At the r²SCAN level, Rb2GdF6 (P-62m) shows a width of hyperbolic range of 0.03 eV and a mean interband ε2 from 800 to 2500 nm of 2.9.
According to r²SCAN, Hf2ZrZn (P4mm) has an absorption of a small sphere in water (400 to 700 nm) of 17 μm²/μm³ and an absorption of a small sphere in water (700 to 1350 nm) of 4.7 μm²/μm³.
According to r²SCAN, Mo1 Pd5 Zn4 (P4/mmm) has a formation energy of -0.45 eV per atom.
At the r2SCAN+rVV10 level, La4 P3 S1 (Cmmm) shows an elastic constant (C44) of 34.8 GPa, an elastic constant (C55) of 78.7 GPa and an elastic constant (C66) of 34.3 GPa.
At the r²SCAN level, Y2Au3Ga (Pmm2) shows a volume of 21.2 Å³ per atom.
According to r²SCAN, PtAu6Zn (I4/mmm) has a plasma frequency of 6.68 eV, a rms Fermi velocity of 9.37 ×10⁵ m/s, a resistivity times mean free path of 11.2 ×10⁻¹⁶ Ω m², a lowest plasma frequency of 6.63 eV, a highest plasma frequency of 6.78 eV and a resistivity times mean free path along best axis of 10.7 ×10⁻¹⁶ Ω m².
According to r²SCAN, Al16 Rh3 Sc4 (P4/mmm) has an interband ε2 (0.5 eV) of 42, an interband ε2 (0.75 eV) of 35, an interband ε2 (1 eV) of 35, an interband ε2 (1.25 eV) of 31, an interband ε2 (1.5 eV) of 30 and an interband ε2 (2 eV) of 24.
At the r²SCAN level, Cu1 In1 Mn1 Ni1 (F-43m) shows a formation energy of -0.12 eV per atom.